First-principles data

Within DFT (PBE), cubic Ga4SbP3 (No. 215) is found to have an energy relative to the composition-weighted average of GaSb and GaP in their F-43m forms of 62.51 meV per atom.

Within PET-OMat-S (machine-learned potential), cubic Ga4Sb3P (No. 215) is found to have an energy relative to the composition-weighted average of GaSb and GaP in their F-43m forms of 44.76 meV per atom.

Within r2SCAN meta-GGA, tetragonal Ga2SbP (No. 115) is found to have an energy relative to the composition-weighted average of GaSb and GaP in their F-43m forms of 79.76 meV per atom.